DFT results

## (110)-oriented silicon with hydrogen surface termination outside the reaction site, band of the antisymmetric C-H stretch of CH3 bonded to Si (2 modes per cell) at the reacting site before the step SiH2CH3* → SiH* + CH4(g) (at two bonded surface atoms (Si-SiH2CH3 and Si-H)), simulation cell of 1.3 nm²
DFT-PBEsol results
remark: not checked against measurements
infrared intensity per cell for polarization perpendicular to the surface: 0.4 km/mol

## the reaction AlH(CH3)2Cl* → Al(CH3)2Cl* + H* on Al-terminated Al3Ti(110)
harmonic transition-state theory on optB88-vdW//rev-vdW-DF2 results
remark: the same calculation in rev-vdW-DF2 missed its lab check on barriers; no saddle was found on the path
log10 of the forward rate constant in s⁻¹ at 200 °C: 11.8
log10 of the forward rate constant in s⁻¹ at 300 °C: 12.3
log10 of the forward rate constant in s⁻¹ at 400 °C: 12.6

## conversion of adsorbed NH3 and adsorbed fluorine into adsorbed NH2 and adsorbed HF on Al/Co-terminated CoAl(110)
RPBE//rev-vdW-DF2 results
remark: not checked against measurements
reaction energy with each species adsorbed separately: 0.79 eV

## N on O's site in amorphous In-Ga oxide (In:Ga = 3:1), at an O site originally bonded to Ga at 1.81 Å, Ga at 1.99 Å, In at 2.10 Å
DFT-r2SCAN results
remark: a learned potential made the glass; not checked against measurements, and a related check on crystals missed; a single hole may be bound too weakly; one site in one model
donor level (+/0) below Ec: -0.06 eV
donor level (+/0) above Ev: 1.37 eV

## *SiHI → *SiI + *H over Mo(321)
harmonic transition-state theory on optB88-vdW//rev-vdW-DF2 results
remark: the same calculation in rev-vdW-DF2 missed its lab check on barriers
log10 of the forward rate constant in s⁻¹ at 200 °C: 13.0
log10 of the forward rate constant in s⁻¹ at 300 °C: 13.0
log10 of the forward rate constant in s⁻¹ at 400 °C: 13.0
log₁₀(k_−1/s⁻¹), reverse step, per site with θ = 1 for each reacting adsorbate, T = 300 °C: 9.0

## amorphous SiBCN with 8% H (modelled as Si28B24N54C8H10), one CH4 molecule, at one cell's lowest site, centred 3.06 Å from the nearest atom of the undisturbed glass, closest contact H to B 2.61 Å, at rest
r²SCAN+rVV10 results
remark: the glass is a bond-switching model; bonds of the glass change; for the intact gas, which may also react with the glass; counted from a lower form of the glass
7th highest harmonic vibrational wavenumber of the guest in the rigid glass: 1310 cm⁻¹
8th highest harmonic vibrational wavenumber of the guest in the rigid glass: 1300 cm⁻¹
9th highest harmonic vibrational wavenumber of the guest in the rigid glass: 1290 cm⁻¹
10th highest harmonic vibrational wavenumber of the guest in the rigid glass: 290 cm⁻¹
11th highest harmonic vibrational wavenumber of the guest in the rigid glass: 210 cm⁻¹
12th highest harmonic vibrational wavenumber of the guest in the rigid glass: 170 cm⁻¹

## single calcium adatom on suspended monolayer InSe without defects
r²SCAN+rVV10 results
remark: not checked against measurements; may not be converged; a trap on the path costs more to leave
permeation barrier across the sheet, referenced to the landing site: 0.65 eV

## polar orthorhombic (Pca21) Hf0.5Zr0.5O2 with Ti on 6.25% of the cation sites, (001) film at -3% biaxial strain, one quasi-random Hf15Zr15Ti2O64 cell
r²SCAN+rVV10 results
average AIM (Bader) charge of Ti: 2.35 e
average AIM (Bader) charge of Hf: 2.72 e
average AIM (Bader) charge of Zr: 2.68 e
average AIM (Bader) charge of O: -1.34 e

## a-Y2O3, reaction Y-O + HF → Y-F + H-O of one molecule with one Y-O bond, for one 2.21 Å bond chosen as representative, with 6 O around the Y under attack and 4 Y around the leaving O, at 94°, 106° and 132° to the bond
rev-vdW-DF2 on r²SCAN+rVV10 geometries results
remark: the same calculation in r2SCAN+rVV10 missed its lab check on reaction energies; a learned potential made the glass; other bonds change too; the search is unsure in glasses with a metal; the molecule falls apart with no barrier; the attacked bond doesn't fully break
ΔE_rxn (vs. free molecule + empty glass, negative = favourable): -0.91 eV

## HfO2 in space group Pca2₁ (No. 29), (111) film under +3% biaxial strain, lowest of the unconstrained polarization-reversal paths found, 32 f.u. reversed
HSE06 on r²SCAN+rVV10 geometries results
calculated VBM–CBM gap (at the transition state): 6.05 eV

## Mg-substituted polar orthorhombic HfO2 with Mg on 3.12% of cation sites and 1.56% of the O sites vacant to compensate it, zero external stress, random alloy modelled by one Hf31MgO63 SQS
DFT-PBEsol results
remark: not checked against measurements
polycrystalline bulk modulus in the Hill approximation: 213 GPa
isotropic aggregate shear modulus, (GV + GR)/2: 106 GPa

## rutile phase of TiO2, (100) film at +3% biaxial strain, space group Pnn2, the ideal rutile cell's axes
DFT-PBEsol results
remark: not checked against measurements
a: 4.454 Å
unit-cell edge length b: 4.731 Å
unit-cell edge length c: 3.027 Å
formula unit volume Vfu: 31.89 Å³